DFT results

We ran AFQMC on the volume (against r2SCAN) on cubic antiperovskite Ca3PN and found that its ΔV/V (AFQMC − DFT) is 1.0 %.

When cotunnite-type ZrO2 is calculated with AFQMC on the volume (against r2SCAN), the ΔV/V (AFQMC − DFT) is -1.2 %.